{"formula": "diamond (C)", "case": "Ru_C, charge +1, spin 1/2, about D2d symmetry, nucleus: C with 4 C at 1.53 to 1.54 Å, 5.05 Å from the atom with the most spin, mean of 4 alike", "xc": "HSE", "smallest-magnitude principal value of the ¹³C hyperfine tensor [MHz]": 1.58, "intermediate-magnitude principal value of the ¹³C hyperfine tensor [MHz]": 1.67, "¹³C hyperfine principal value A_zz (largest in magnitude) [MHz]": 2.86, "core-polarization contribution to the ¹³C isotropic hyperfine coupling constant [MHz]": -0.27}
{"formula": "4H-SiC", "case": "(Al_Si + Be_Si) complex, 4H polytype, charge -1, spin 1, on the hexagonal site of Si and the hexagonal site of Si, about C1 symmetry, nucleus: C with 3 Si at 1.85 to 1.87 Å and 1 Al at 2.01 Å, 5.46 Å from the atom with the most spin", "xc": "HSE", "remark": "the ground state is unsure", "smallest-magnitude principal value of the ¹³C hyperfine tensor [MHz]": 1.38, "intermediate-magnitude principal value of the ¹³C hyperfine tensor [MHz]": 1.75, "¹³C hyperfine principal value A_zz (largest in magnitude) [MHz]": 18.8, "core-polarization contribution to the ¹³C isotropic hyperfine coupling constant [MHz]": -6.68}